r2SCAN gives Ag1 Ba2 In4 Pd3 in P-4m2 a Ba 5p electron count per atom (filled states) of 6.0, a band center ε_5p − E_F of occupied Ba states of -13.72 eV, a Pd 4d electron count per atom (filled states) of 9.4, a band center ε_4d − E_F of occupied Pd states of -2.87 eV, an Ag 4d electron count per atom (filled states) of 9.8 and a band center ε_4d − E_F of occupied Ag states of -5.22 eV.
r2SCAN predicts that Sr2YbPaO6 in R-3m has an electric field gradient V_zz at Sr of -0.43 ×10²¹ V/m², a quadrupole asymmetry parameter for strontium of 0.00, an unsigned quadrupole coupling constant (QCC) of Sr of 3.16 MHz, a highest NQR transition frequency for Sr of 0.526 MHz, an electric field gradient V_zz at O of -2.49 ×10²¹ V/m² and a quadrupole asymmetry parameter for oxygen of 0.23.
r²SCAN+rVV10 gives La1 Rb4 Te8 U3 in R-3m a net spin moment of 0.56 μB/atom.
r2SCAN predicts that Ca2 Cr1 H6 in Fm-3m has an Im ε_inter at ħω = 3 eV of 1.3 and an Im ε_inter at ħω = 5 eV of 2.7.
r2SCAN predicts that Hf1 In1 Ir1 Rh1 in I-4m2 has a G of 94.6 GPa, an elastic modulus of 246 GPa, a transverse contraction ratio of 0.30, a ρ of 14.6 g/cm³, a bulk modulus of 205 GPa and an elastic anisotropy index Aᵁ of 0.32.
r2SCAN predicts that Ag5 La1 Mg4 in P4/mmm has a G of 26.9 GPa, an elastic modulus of 70.9 GPa, a transverse contraction ratio of 0.32, a ρ of 6.54 g/cm³, a bulk modulus of 64.8 GPa and an elastic anisotropy index Aᵁ of 2.1.
r2SCAN gives Au3 Ge2 in P-1 a mean Au Bader volume of 21.0 Å3 and a mean Ge Bader volume of 15.9 Å3.
r2SCAN predicts that Au1 Si1 Y2 in P2₁/m has a DOS at E_F of 0.75 per eV per atom.